First-principles data

Calculations on CoPdGe2 (space group Pmn21, orthorhombic) (+1.5% uniaxial deformation along [100]) with PBEsol yield a density of states within about 0.2 eV of the Fermi level of 0.357 states/eV per atom, an energy relative to the unstrained cell of 0.442 meV/atom and a uniaxial stress, positive in tension of 0.799 GPa. Calculations on MgZn3SSe3 (space group Pm) (-1% biaxial strain in the (001) plane) with MACE-MPA-0 (machine-learned potential) yield an energy relative to the unstrained cell of 0.980 meV/atom and a mean in-plane stress, positive in tension of -0.668 GPa.